First-principles data

DFT-r2SCAN run on Ba3Al2Si2 (Immm, no. 71) finished: colour CIELAB (L*) = 69, colour CIELAB (a*) = 1, colour CIELAB (b*) = -4, colour CIELAB (C*) = 4
DFT-r2SCAN run on ZrNbB4 (Immm, no. 71) finished: colour CIELAB (L*) = 77, colour CIELAB (a*) = 3, colour CIELAB (b*) = 8, colour CIELAB (C*) = 9
DFT-r2SCAN run on TiNbB2 (Amm2, no. 38) finished: colour CIELAB (L*) = 75, colour CIELAB (a*) = 2, colour CIELAB (b*) = 4, colour CIELAB (C*) = 5
r2SCAN+rVV10 run on La5Sb2AsN (P4/mmm) finished: colour CIELAB (L*) = 64, colour CIELAB (a*) = -2, colour CIELAB (b*) = 0.00, colour CIELAB (C*) = 2
DFT-r2SCAN run on CsCl-type ZrRh finished: colour CIELAB (L*) = 68, colour CIELAB (a*) = 9, colour CIELAB (b*) = 6, colour CIELAB (C*) = 10
DFT-r2SCAN run on SrYNi2Ge4 (Amm2, no. 38) finished: colour CIELAB (L*) = 72, colour CIELAB (a*) = -1, colour CIELAB (b*) = 3, colour CIELAB (C*) = 3
DFT-r2SCAN run on Sc6RuGa5 (Cmmm, no. 65) finished: colour CIELAB (L*) = 79, colour CIELAB (a*) = 2, colour CIELAB (b*) = 1, colour CIELAB (C*) = 2
DFT-r2SCAN run on LiYPt2Ga2 (P-3m1, no. 164) finished: colour CIELAB (L*) = 82, colour CIELAB (a*) = -6, colour CIELAB (b*) = 14, colour CIELAB (C*) = 16
DFT-r2SCAN run on Pd2Cu5Si (Pbam, no. 55) finished: colour CIELAB (L*) = 82, colour CIELAB (a*) = 3, colour CIELAB (b*) = 6, colour CIELAB (C*) = 7
DFT-r2SCAN run on Ti3NiIr2InAl2 (Amm2, no. 38) finished: colour CIELAB (L*) = 78, colour CIELAB (a*) = 3, colour CIELAB (b*) = 0.00, colour CIELAB (C*) = 3
DFT-r2SCAN run on Gd2RuPt (P4/mmm, no. 123) finished: colour CIELAB (L*) = 78, colour CIELAB (a*) = -1, colour CIELAB (b*) = 7, colour CIELAB (C*) = 7
DFT-r2SCAN run on Pd6Bi (R-3m) finished: colour CIELAB (L*) = 81, colour CIELAB (a*) = 2, colour CIELAB (b*) = 4, colour CIELAB (C*) = 4